crystal, symmetry, system, method, remark, result
N5Ta3, Cmcm, "Ar(i), atoms exchanged with reservoirs of the pure elements", rev-vdW-DF2 with HSE06 band edges, a lower state may be missing; not checked against measurements, formation energy with Fermi level in mid gap 3.24 eV; most stable charge with Fermi level in mid gap 0.00 e
As2Se3, C2/m, "Si(Se), 4i Wyckoff site, 3 As neighbours, mean distance 2.64 Å, chemical potentials set to the elemental phases", rev-vdW-DF2 with HSE06 band edges, not checked against measurements, formation energy with Fermi level in mid gap 1.42 eV; most stable charge with Fermi level in mid gap -2 e
CuAu-ordered Ga0.5Al0.5As, -, "Hf(Al), ordered alloy, elemental reference states for all atomic chemical potentials", HSE06 hybrid DFT, a hybrid suits this metal reservoir poorly; not checked against measurements, formation energy with Fermi level in mid gap 1.02 eV; most stable charge with Fermi level in mid gap 1 e; formation energy with Fermi level at valence band top (charge +1) 0.10 eV; formation energy with Fermi level at valence band top (charge 0) 1.55 eV
1T-HfS2, P-3m1, "Nb on Hf's site, with the pure elements as reservoirs", rev-vdW-DF2 with HSE06 band edges, not checked against measurements, formation energy with Fermi level in mid gap 1.97 eV; most stable charge with Fermi level in mid gap 1 e
HfZrO4, P-1, "interstitial Fe, an ordered alloy, with the pure elements as reservoirs", HSE06 hybrid DFT, a lower state may be missing; a hybrid suits this metal reservoir poorly; not checked against measurements, formation energy with Fermi level in mid gap 1.26 eV; most stable charge with Fermi level in mid gap 2 e; formation energy with Fermi level at valence band top (charge +4) -6.36 eV; formation energy with Fermi level at valence band top (charge +3) -6.07 eV; formation energy with Fermi level at valence band top (charge +2) -4.19 eV; formation energy with Fermi level at valence band top (charge +1) -0.76 eV
monoclinic HfO2, P2_1/c, "Ag(i), atoms exchanged with reservoirs of the pure elements", r2SCAN with HSE06 band edges, a lower state may be missing; not checked against measurements, formation energy with Fermi level in mid gap 4.48 eV; most stable charge with Fermi level in mid gap 1 e
monoclinic O2Zr, -, "H(i), atoms exchanged with reservoirs of the pure elements", rev-vdW-DF2 with HSE06 band edges, a lower state may be missing; not checked against measurements, formation energy with Fermi level in mid gap 0.06 eV; most stable charge with Fermi level in mid gap 1 e
Si2ON2, Cmc21, "interstitial H, with the pure elements as reservoirs", HSE06 hybrid DFT, a lower state may be missing; not checked against measurements, formation energy with Fermi level in mid gap 1.44 eV; most stable charge with Fermi level in mid gap 1 e; formation energy with Fermi level at valence band top (charge +1) -1.86 eV; formation energy with Fermi level at valence band top (charge -1) 5.76 eV
zinc-blende Ge0.5Si0.5, -, "Pb(Si), atoms exchanged with reservoirs of the pure elements", rev-vdW-DF2 with HSE06 band edges, not checked against measurements, formation energy with Fermi level in mid gap 1.30 eV; most stable charge with Fermi level in mid gap 0.00 e
AlAs, -, "Pb(Al), atoms exchanged with reservoirs of the pure elements", HSE06 hybrid DFT, a lower state may be missing; not checked against measurements, formation energy with Fermi level in mid gap 1.97 eV; most stable charge with Fermi level in mid gap 1 e; formation energy with Fermi level at valence band top (charge +1) 0.93 eV; formation energy with Fermi level at valence band top (charge 0) 2.52 eV; formation energy with Fermi level at valence band top (charge -1) 4.47 eV
wurtzite CdS, P63mc, "interstitial Cr, with the pure elements as reservoirs", r2SCAN+rVV10 with HSE06 band edges, a lower state may be missing; not checked against measurements, formation energy with Fermi level in mid gap 0.87 eV; most stable charge with Fermi level in mid gap 2 e
rhombohedral GeTe, -, "Mn(Ge), atoms exchanged with reservoirs of the pure elements", r2SCAN+rVV10 with HSE06 band edges, not checked against measurements, formation energy with Fermi level in mid gap -0.85 eV; most stable charge with Fermi level in mid gap 0.00 e
2H-MoS2, P63/mmc, "Al on Mo's site, with the pure elements as reservoirs", r2SCAN+rVV10 with HSE06 band edges, not checked against measurements, formation energy with Fermi level in mid gap 2.82 eV; most stable charge with Fermi level in mid gap -1 e
c-In2O3, -, "Ge(In), site 8a, first shell 6 × O at 2.18 Å on average, μi = μi(elemental)", HSE06 hybrid DFT, not checked against measurements, formation energy with Fermi level in mid gap -0.91 eV; most stable charge with Fermi level in mid gap 1 e; formation energy with Fermi level at valence band top (charge +1) -2.21 eV
ordered In0.75Al0.25As, P-43m, "Ti(i), ordered alloy, elemental reference states for all atomic chemical potentials", rev-vdW-DF2 with HSE06 band edges, a lower state may be missing; not checked against measurements, formation energy with Fermi level in mid gap 1.03 eV; most stable charge with Fermi level in mid gap 3 e
In4AsP3, P-43m, "interstitial Cu, an ordered alloy, with the pure elements as reservoirs", rev-vdW-DF2 with HSE06 band edges, a lower state may be missing; not checked against measurements, formation energy with Fermi level in mid gap 0.97 eV; most stable charge with Fermi level in mid gap 1 e